According to r²SCAN on r²SCAN+rVV10 geometries, an F atom (bonded to W) of intact adsorbed WF6 on hydroxylated α-Al2O3(0001), with 15.3 bridging OH per nm² (coverage 0.73 per nm²) (remark: a bond of the surface opens; less sure, as electrons probably drifted into a level that the hole pulls down) has a Bader atomic charge q(F) in the core-hole final state, hole charge counted of 0.07 e and a gain in QTAIM electron population of the adsorbate due to the core hole (exaggerates the charge transfer) of 0.35.